| Formula | Space group | System | Theory | Formation energy from the elements [eV per atom] | expt. |
|---|---|---|---|---|---|
| InNi4Zr | F-43m | - | r²SCAN | -0.4 | - |
| HgCu2O4 | I41/a | - | PBE | -0.4 | - |
| Cr3LiCs2F10 | C2/m | - | r²SCAN+U | -3.0 | - |
| Zr5Ag2Se11 | C2/m | - | r²SCAN+rVV10 | -1.3 | - |
| FeTiO3 | Cmcm | - | r²SCAN+U | -2.5 | FeTiO3 (R-3): formation enthalpy -295.55 kcal/mol (298 K) |
| TlAgF6 | P4/mnc | - | r²SCAN | -1.6 | - |
| Fe2Mn3O2F8 | Pnnm | - | r²SCAN+U | -2.6 | - |
| Os3VTa2 | P63/mmc | - | r²SCAN | -0.3 | - |
| OsLaBa2O6 | R-3 | - | HSE06 | -2.5 | - |
| C14 Os2Yb | - | non-spin-polarized | r²SCAN | -0.2 | - |
| Fe4Sr3O8Cl2 | R-3 | - | PBE | -1.9 | - |
| ScNi2Sn | P63/mmc | - | r²SCAN | -0.5 | - |
| MoAlO4 | C2/m | - | r²SCAN+U | -2.5 | - |
| BaSbO3 | Fm-3m | - | r²SCAN | -2.2 | - |
| ThCuSi | P63/mmc | - | r²SCAN | -0.7 | - |
| Eu2O2Br | C2/m | - | PBE | -2.8 | - |
| Cr2FeBr6 | Cc | - | r²SCAN+U+rVV10 | -0.9 | - |
| Sn3Au5Gd4 | P-43m | - | r²SCAN | -0.8 | - |
| LaYNiO4 | Cmc21 | - | r²SCAN | -3.0 | - |
| DyB3O6 (dysprosium metaborate) | C2 | - | r²SCAN+rVV10 | -3.0 | - |
| In2Li | F-43m | - | r²SCAN | -0.2 | - |
| NbTeSe | C2/m | - | r²SCAN+D4 | -0.8 | - |
| NaPF6 (sodium hexafluorophosphate) | Fm-3m | - | r²SCAN | -3.0 | - |
| Ag2WO4 (silver tungsten oxide) | Fmm2 | - | HSE06 | -1.2 | Ag2WO4 (phase not stated): formation enthalpy -221.2 kcal/mol (298 K) |